Computed values

A neutral ruthenium-site vacancy in tetragonal Ti₃RuCu₂ (space group P4/mmm, No. 123) (24-atom cell) was studied in r2SCAN meta-GGA, where its D(E) averaged from about 0.4 eV below to about 0.4 eV above E_F equals 0.856 states/eV per atom, its spin polarization ratio near the Fermi energy equals 1.00 % and its maximum site-projected spin moment equals 0.852 μ_B.
tetragonal NbVRu₂ (space group P4/mmm, No. 123) was studied in HSE12s, where its D(E) averaged from about 0.4 eV below to about 0.4 eV above E_F equals 0.620 states/eV per atom.
Within DFT (PBEsol), a tungsten-on-bismuth substitution in cubic Pd₃Bi₂S₂ (space group I2₁3, No. 199) (1 in 8) is found to have a D(E) averaged from about 0.4 eV below to about 0.4 eV above E_F of 0.471 states/eV per atom.
A neutral magnesium antisite on the gold site in orthorhombic Mg₂Au (space group Pnma, No. 62) (24-atom cell) was studied in DFT-LDA, where its D(E) averaged from about 0.4 eV below to about 0.4 eV above E_F equals 0.343 states/eV per atom.
A boron-on-tellurium substitution in rock-salt gallium monotelluride (space group Fm3̄m, No. 225) (12.5% B) was studied in r²SCAN-L, where its D(E) averaged from about 0.4 eV below to about 0.4 eV above E_F equals 0.283 states/eV per atom.
A neutral Ta vacancy in TaPt2 (space group Immm) (27-atom cell) was studied in WC, where its D(E) averaged from about 0.4 eV below to about 0.4 eV above E_F equals 0.564 states/eV per atom.
Within r²SCAN+SOC, a neutral V vacancy in Hf2NbVN4 (space group Cm) (32-atom cell) is found to have a D(E) averaged from about 0.4 eV below to about 0.4 eV above E_F of 0.246 states/eV per atom.
A neutral Zn vacancy (7-fold site) in Y2PtZn5 (space group P21/m) (32-atom cell) was studied in DFT (PBEsol), where its D(E) averaged from about 0.4 eV below to about 0.4 eV above E_F equals 0.515 states/eV per atom.
Within HSE06 hybrid DFT, cubic Ti₂MoCu (space group Fm3̄m, No. 225) is found to have a D(E) averaged from about 0.4 eV below to about 0.4 eV above E_F of 0.619 states/eV per atom.
trigonal TaW₃Se₅Te₃ (space group P3m1, No. 156) was studied in r2SCAN meta-GGA, where its D(E) averaged from about 0.4 eV below to about 0.4 eV above E_F equals 0.238 states/eV per atom.
Within DFT-LDA, T′-La2CuO4 (space group I4/mmm) is found to have a D(E) averaged from about 0.4 eV below to about 0.4 eV above E_F of 0.332 states/eV per atom.
A neutral vanadium antisite on the silicon site (next to 5 Si, 2 Ti and 3 V) in orthorhombic Ti₂VSi₆ (space group C222, No. 21) (36-atom cell) was studied in r2SCAN meta-GGA, where its D(E) averaged from about 0.4 eV below to about 0.4 eV above E_F equals 0.398 states/eV per atom.
monoclinic ordered Sn₀.₃Ge₀.₁Si₀.₆ (space group Cm, No. 8) was studied in LAK, where its D(E) averaged from about 0.4 eV below to about 0.4 eV above E_F equals 0.036 states/eV per atom.
Within r2SCAN meta-GGA, Ag substituting for Au in La2Ni4AuSb3 (space group P-4m2) (1 in 4) is found to have a D(E) averaged from about 0.4 eV below to about 0.4 eV above E_F of 0.543 states/eV per atom.
hexagonal GeSi₂C₂Sn (space group P6₃mc, No. 186) was studied in r²SCAN+SOC, where its D(E) averaged from about 0.4 eV below to about 0.4 eV above E_F equals 0.122 states/eV per atom.
TaVGe (space group P-62m) was studied in DFT (PBEsol), where its D(E) averaged from about 0.4 eV below to about 0.4 eV above E_F equals 0.756 states/eV per atom, its spin polarization ratio near the Fermi energy equals -13.86 %, its shear modulus (VRH average) equals 92.18 GPa, its isotropic Young's modulus in the Voigt–Reuss–Hill (VRH) scheme equals 239.8 GPa, its c11 equals 319.6 GPa and its c12 equals 138.1 GPa.
A neutral germanium-site vacancy in tetragonal TaWGe₂Si₂ (space group P4/mmm, No. 123) (24-atom cell) was studied in HSE06 hybrid DFT, where its D(E) averaged from about 0.4 eV below to about 0.4 eV above E_F equals 0.324 states/eV per atom.
Within r²SCAN+rVV10, a palladium-on-nickel substitution (site 3 of 3) in orthorhombic Pt₆Ni₅P (space group Immm, No. 71) (6.67% Pd) is found to have a D(E) averaged from about 0.4 eV below to about 0.4 eV above E_F of 0.874 states/eV per atom, a spin polarization ratio near the Fermi energy of -57.59 %, a total spin magnetic moment of the cell of 16.16 μ_B and a maximum site-projected spin moment of 1.088 μ_B.
A neutral Sb interstitial in Sr2Pd4P3Sb (space group P-4m2) (30-atom cell) was studied in vdW-DF2, where its D(E) averaged from about 0.4 eV below to about 0.4 eV above E_F equals 0.374 states/eV per atom.
Within BEEF-vdW, Ir substituting for Co (10-fold site) in Co2Ni2GeSi3 (space group Pm) (1 in 8) is found to have a D(E) averaged from about 0.4 eV below to about 0.4 eV above E_F of 0.357 states/eV per atom.
Within DFT-LDA, SrCaInN (space group Cmcm) is found to have a D(E) averaged from about 0.4 eV below to about 0.4 eV above E_F of 0.338 states/eV per atom.
Within MVS, orthorhombic Sc₂ZnAl₃ (space group Pmm2, No. 25) is found to have a D(E) averaged from about 0.4 eV below to about 0.4 eV above E_F of 0.426 states/eV per atom.
Within optB86b-vdW, tetragonal SrLa₂Bi₉ (space group P4/mmm, No. 123) is found to have a D(E) averaged from about 0.4 eV below to about 0.4 eV above E_F of 0.545 states/eV per atom.
Within r2SCAN meta-GGA, a neutral copper-site vacancy (site 3 of 3) in tetragonal Ca₂Cu₄GaSi₃ (space group P4̄m2, No. 115) (30-atom cell) is found to have a D(E) averaged from about 0.4 eV below to about 0.4 eV above E_F of 0.372 states/eV per atom.